## Bi2O2(SeO4) [Ccce], holes
r2SCAN + SOC results
(PF/τ)_max (300 K): 15 ×10¹⁰ W/(m K² s)
(PF/τ)_max (600 K): 25 ×10¹⁰ W/(m K² s)
(PF/τ)_max (900 K): 29 ×10¹⁰ W/(m K² s)